Computed values

r²SCAN+rVV10 gives Mg at an interstitial site (Mg_i) in 2H-MoTe2 (P63/mmc, No. 194) a closest magnesium–tellurium distance, charge state +2 of 2.80 Å, a closest magnesium–tellurium distance, charge state +1 of 2.80 Å and a closest magnesium–tellurium distance, charge state 0 of 2.80 Å.
DD-RSH-CAM gives Mg at an interstitial site (Mg_i) in rhombohedral Sb2Te3 a closest magnesium–tellurium distance, charge state +2 of 2.92 Å.